Calculations on Ba2Cu2Cd2S5 (#12) with AM05 (remark: doubtful: it includes the strain energy of another functional's geometry) yield a formation energy of -0.99 eV/atom.
Calculations on MnCo4Fe4 (#139) with HSE06 (remark: doubtful) yield a formation energy of -0.03 eV/atom.
With MACE-MPA-0 (machine-learned potential), we obtain for Ti3Se (#63) a formation energy of -0.62 eV/atom.
With GGA-PBEsol, we obtain for ZrNb3O6 (#148) a formation energy of -2.75 eV/atom.